Crystal, Symmetry, Functional, Remark, Energy relative to the composition-weighted average of MgCd4O5 and MgHg4O5 in their I-4 forms [meV atom⁻¹]
MgCd2Hg2O5, P1, ωB97X, doubtful: it includes the strain energy of another functional's geometry, -2.508